Computed values

trigonal GaAlSeS [P3m1]; DFT (LDA); computed smallest direct gap: 1.543 eV
trigonal RbCs5P2 [P3m1]; PET-OMat-S (machine-learned potential); energy of formation: -0.15 eV per atom
orthorhombic Ti2Si [Immm]; rSCAN (remark: doubtful: it includes the strain energy of another functional's geometry); energy of formation: -0.53 eV per atom
BaAuNiGa [R3m]; MACE-MPA-0 (machine-learned potential); energy of formation: -0.36 eV per atom
SrPbS2 [R-3m]; DFT (PBEsol); volume: 26.4 Å³ per atom
trigonal TiTa2W3 [P-3m1]; DFT (PBEsol); energy of formation: -0.05 eV per atom
La2SeSO6Cl2 [Pm]; DFT (LDA); energy of mixing from LaSeO3Cl and LaSO3Cl in the P21/m structure: 1.328 meV/atom
hexagonal Ti2BP [P63/mmc]; DFT (LDA); energy of formation: -0.90 eV per atom